First-principles data

1. TbCdSn2 in P4/mmm, (111) surface: r²SCAN E_vac − EF 4.0 eV
2. AgAu8 in I4/mmm, (110) surface: r²SCAN E_vac − EF 5.0 eV
3. hcp magnesium in P6_3/mmc, No. 194, (20-21) face: r2SCAN+rVV10 E_vac − EF 3.8 eV; vs observed: Mg (P63/mmc): work function 3.68 eV (polycrystal, photoelectric)
4. cubic PtTcHf2 in Fm-3m, No. 225, (110) face: r²SCAN E_vac − EF 4.4 eV
5. tetragonal Al4Mo2Er in I4/mmm, No. 139, (321) face: r²SCAN E_vac − EF 4.0 eV
6. hexagonal Ni2MgSb in P6_3/mmc, No. 194, (10-13) face, no spin: r²SCAN E_vac − EF 4.2 eV
7. trigonal silicon telluride in P-31m, No. 162, (0001) face: r2SCAN+rVV10 E_vac − EF 4.7 eV
8. rhombohedral strontium subnitride in R-3m, No. 166, (0001) face: r2SCAN+rVV10 E_vac − EF 3.4 eV
9. orthorhombic Sn4Rh3 in Pnma, No. 62, (201) face: r²SCAN E_vac − EF 4.4 eV
10. tetragonal Al12Ca in I4/mmm, No. 139, (310) face: r²SCAN E_vac − EF 4.0 eV
11. hexagonal Pb3Sc2Na3 in P6_3/mcm, No. 193, (11-22) face: r²SCAN E_vac − EF 3.3 eV
12. orthorhombic MoV in Cmmm, No. 65, (111) face: r²SCAN E_vac − EF 4.7 eV
13. hexagonal GaLiGe in P6_3mc, No. 186, (11-20) face: r²SCAN E_vac − EF 4.1 eV
14. orthorhombic Bi3PbS6 in Cmc2_1, No. 36, (130) face: r2SCAN+rVV10 E_vac − EF 5.6 eV
15. Ti2NbC2 in R-3m, (0001) surface: r²SCAN E_vac − EF 3.9 eV
16. Co2Si in Pnma, (013) surface, no spin: r²SCAN E_vac − EF 5.0 eV